Computed values

[r2SCAN+rVV10] tricarbonyl(1,3-cyclohexadiene)ruthenium adsorbed on Mo(110), with half a layer of O in threefold hollows (2×1), molecular adsorbate, areal density 0.89 nm⁻² (remark: at best metastable, as a reacted form is lower in r2SCAN+rVV10): shortest C-Mo bond length between adsorbate and surface = 2.24 angstrom, shortest O-Mo bond length between adsorbate and surface = 2.16 angstrom, largest Δd(C-O) on adsorption = 0.173 angstrom, largest Δd(Ru-C) on adsorption = 0.106 angstrom, largest Δr(C–C) upon adsorption = -0.030 angstrom